First-principles data

Formula  System  Functional  Remark  Result
(-111) surface of monoclinic HfO2, bare at first, after ligand exchange of 0.8 O per nm² at a ratio of 2 Cl per O  reaction O(surface) + 2 HCl(g) → 2 Cl(surface) + H2O(g), cell area 1.31 nm²  RPBE//r²SCAN+rVV10  not checked against measurements  cumulative average reaction energy up to this coverage, starting from zero -1.34 eV
Cl/InP(110) with 4.1 Cl atoms nm⁻² adsorbed on the originally clean surface  reaction 1/2 Cl2(g) → Cl(surface), cell area 1.47 nm²  HSE06//r²SCAN+rVV10  r2SCAN+rVV10 missed its lab check on metals; a rebuilt layer, which a real surface needn't reach  cumulative average reaction energy up to this coverage, starting from zero -1.79 eV; average reaction energy from 2.7 per nm² to this coverage -2.09 eV
pristine rutile TiO2(110) after substitution of 2 Cl for each of 2.6 O/nm²  reaction O(surface) + 2 HCl(g) → 2 Cl(surface) + H2O(g), cell area 1.15 nm²  r²SCAN+rVV10  not checked against measurements; a rebuilt layer, which a real surface needn't reach; sensitive to the slab's thickness  cumulative average reaction energy up to this coverage, starting from zero -1.11 eV; average reaction energy from 1.7 per nm² to this coverage -0.77 eV
Mo(110), with half a layer of O in threefold hollows (2×1), after adsorbing 21.5 F per nm²  reaction F(g) → F(surface), 1.12 nm² cell  rev-vdW-DF2//r²SCAN+rVV10  r2SCAN+rVV10 missed its lab check; a rebuilt layer, which a real surface needn't reach  cumulative average reaction energy up to this coverage, starting from zero -4.51 eV
initially bare TiN(100), after adsorbing 11.2 F per nm²  reaction 1/2 F2(g) → F(surface), 0.71 nm² cell  r²SCAN+rVV10  not checked against measurements; the slab may be too thin  cumulative average reaction energy up to this coverage, starting from zero -4.32 eV; average reaction energy from 8.4 per nm² to this coverage -4.10 eV
initially bare bixbyite In2O3(111), after replacing 10.1 O per nm² by S  reaction O(surface) + H2S(g) → S(surface) + H2O(g), cell area 1.78 nm²  rev-vdW-DF2//r²SCAN+rVV10  not checked against measurements; a rebuilt layer, which a real surface needn't reach  cumulative average reaction energy up to this coverage, starting from zero -0.62 eV; average reaction energy from 6.8 per nm² to this coverage -0.23 eV
α-cristobalite SiO2(101) with 4.9 single silanols per nm², after replacing 1.2 OH per nm² by Cl  reaction OH(surface) + HCl(g) → Cl(surface) + H2O(g), cell area 1.63 nm²  r²SCAN+rVV10  not checked against measurements  cumulative average reaction energy up to this coverage, starting from zero 0.19 eV; average reaction energy from 0.6 per nm² to this coverage 0.20 eV
initially bare RuAl(110), after adsorbing 8.0 H per nm²  reaction H(g) → H(surface), 1.00 nm² cell  RPBE//r²SCAN+rVV10  r2SCAN+rVV10 missed its lab check; r2SCAN+rVV10's magnetism here may be an artefact  cumulative average reaction energy up to this coverage, starting from zero -2.87 eV
O-adsorbed Al(100) (θ = 0.8 O/nm², initially adsorbate-free surface)  reaction 1/2 O2(g) → O(surface), cell area 1.27 nm²  r²SCAN+rVV10  this method missed its lab check; a rebuilt layer, which a real surface needn't reach  cumulative average reaction energy up to this coverage, starting from zero -4.08 eV
S-adsorbed Ru(0001) (θ = 4.0 S/nm², initially adsorbate-free surface)  reaction H2S(g) → S(surface) + H2(g), cell area 0.76 nm²  RPBE//r²SCAN+rVV10  r2SCAN+rVV10 missed its lab check  cumulative average reaction energy up to this coverage, starting from zero -2.13 eV
initially bare Ir(111), after adsorbing 7.9 Br per nm²  reaction HBr(g) → Br(surface) + 1/2 H2(g), 0.76 nm² cell  RPBE//r²SCAN+rVV10  r2SCAN+rVV10 missed its lab check  cumulative average reaction energy up to this coverage, starting from zero -0.39 eV
Cl-adsorbed cubic TaN(100) (θ = 7.8 Cl/nm², initially adsorbate-free surface)  reaction 1/2 Cl2(g) → Cl(surface), cell area 0.77 nm²  r²SCAN+rVV10  not checked against measurements; r2SCAN+rVV10's magnetism here may be an artefact; the starting surface has a lower form  cumulative average reaction energy up to this coverage, starting from zero -2.81 eV; average reaction energy from 5.2 per nm² to this coverage -2.41 eV
Cl-adsorbed Cu(110) (θ = 8.4 Cl/nm², initially adsorbate-free surface)  reaction Cl(g) → Cl(surface), cell area 0.72 nm²  r²SCAN+rVV10  this method missed its lab check  cumulative average reaction energy up to this coverage, starting from zero -3.64 eV
initially bare AlN(10-10), after adsorbing 4.3 F per nm²  reaction HF(g) → F(surface) + 1/2 H2(g), 0.93 nm² cell  RPBE//r²SCAN+rVV10  not checked against measurements; a rebuilt layer, which a real surface needn't reach  cumulative average reaction energy up to this coverage, starting from zero -1.18 eV
Cl-adsorbed W(110) (θ = 1.2 Cl/nm², initially adsorbate-free surface)  reaction 1/2 Cl2(g) → Cl(surface), cell area 0.85 nm²  RPBE//r²SCAN+rVV10  r2SCAN+rVV10 missed its lab check  cumulative average reaction energy up to this coverage, starting from zero -2.35 eV
OH-terminated a-Al2O3 with 3.6 HCl/nm² adsorbed (rearranged structure)  reaction HCl(g) → HCl(surface, split or whole), cell area 1.11 nm²  HSE06//r²SCAN+rVV10  not checked against measurements; a rebuilt layer, which a real surface needn't reach; one patch of a glass that a learned potential made  cumulative average reaction energy up to this coverage, starting from zero -0.99 eV; average reaction energy from 1.8 per nm² to this coverage -0.81 eV
Si(100)-(2×1), with one Cl on each dimer atom, after replacing 3.4 Cl per nm² by F  reaction Cl(surface) + 1/2 F2(g) → F(surface) + 1/2 Cl2(g), 1.18 nm² cell  r²SCAN+rVV10  this method missed its lab check on metals  cumulative average reaction energy up to this coverage, starting from zero -2.03 eV
hydroxylated monoclinic ZrO2(-111), with 4.5 bridging OH per nm², after replacing 1.5 OH per nm² by F  reaction OH(surface) + 1/2 F2(g) → F(surface) + 1/2 O2(g) + 1/2 H2(g), 1.33 nm² cell  HSE06//r²SCAN+rVV10  not checked against measurements  cumulative average reaction energy up to this coverage, starting from zero -0.86 eV
fluorinated wurtzite ZnO(0001) surface with 5.6 bridging F atoms per nm², following uptake of 3.7 HF molecules per nm²  reaction HF(g) → HF(surface, split or whole), cell area 1.08 nm²  r²SCAN+rVV10  not checked against measurements; a rebuilt layer, which a real surface needn't reach; the polar slab has an unscreened field  cumulative average reaction energy up to this coverage, starting from zero -1.58 eV; average reaction energy from 1.9 per nm² to this coverage -1.47 eV
originally adsorbate-free β-Si3N4(10-10) with 0.8 × 10¹⁴ N atoms/cm² each replaced by 3 F  reaction N(surface) + 3 HF(g) → 3 F(surface) + NH3(g), cell area 1.32 nm²  r²SCAN+rVV10  not checked against measurements; a rebuilt layer, which a real surface needn't reach  cumulative average reaction energy up to this coverage, starting from zero -8.84 eV
H-adsorbed Ni(100) (θ = 1.0 H/nm², initially adsorbate-free surface)  reaction H(g) → H(surface), cell area 0.96 nm²  rev-vdW-DF2//r²SCAN+rVV10  r2SCAN+rVV10 missed its lab check  cumulative average reaction energy up to this coverage, starting from zero -2.92 eV
H-adsorbed diamond(100) (θ = 23.7 H/nm², clean starting surface: 2×1, symmetric dimers)  reaction H(g) → H(surface), cell area 1.01 nm²  HSE06//r²SCAN+rVV10  r2SCAN+rVV10 missed its lab check on metals; a rebuilt layer, which a real surface needn't reach; r2SCAN+rVV10's magnetism here may be an artefact  cumulative average reaction energy up to this coverage, starting from zero -3.63 eV
Cl-adsorbed Ag(111) (θ = 10.4 Cl/nm², initially adsorbate-free surface)  reaction 1/2 Cl2(g) → Cl(surface), cell area 0.86 nm²  RPBE//r²SCAN+rVV10  r2SCAN+rVV10 missed its lab check; a rebuilt layer, which a real surface needn't reach  cumulative average reaction energy up to this coverage, starting from zero -0.94 eV; average reaction energy from 7.0 per nm² to this coverage -0.76 eV
4H-SiC(0001), with one H on each top Si atom, after adsorbing 2.0 H per nm²  reaction H(g) → H(surface), 0.98 nm² cell  rev-vdW-DF2//r²SCAN+rVV10  r2SCAN+rVV10 missed its lab check on metals; a rebuilt layer, which a real surface needn't reach; on the hexagonally stacked one of this polytype's two terraces  cumulative average reaction energy up to this coverage, starting from zero -1.76 eV
Si0.5Ge0.5(100)-(2×1), one Cl on each dimer atom, with 6.5 Cl nm⁻² subsequently substituted by F  reaction Cl(surface) + HF(g) → F(surface) + HCl(g), cell area 1.23 nm²  HSE06//r²SCAN+rVV10  r2SCAN+rVV10 missed its lab check on metals; a rebuilt layer, which a real surface needn't reach; one random arrangement of the alloy  cumulative average reaction energy up to this coverage, starting from zero -0.10 eV; average reaction energy from 4.9 per nm² to this coverage -0.16 eV
hydroxyl-covered β-Ga2O3(010) (terminal OH: 5.8/nm², bridging OH: 5.8/nm²) after an uptake of 0.7 HF/nm²  reaction HF(g) → HF(surface, split or whole), cell area 1.37 nm²  HSE06//r²SCAN+rVV10  not checked against measurements  cumulative average reaction energy up to this coverage, starting from zero -1.13 eV
initially bare bixbyite Y2O3(111) surface at an adsorbed HF coverage of 3.1 nm⁻²  reaction HF(g) → HF(surface, split or whole), cell area 1.94 nm²  RPBE//r²SCAN+rVV10  not checked against measurements  cumulative average reaction energy up to this coverage, starting from zero -1.99 eV; average reaction energy from 1.5 per nm² to this coverage -1.57 eV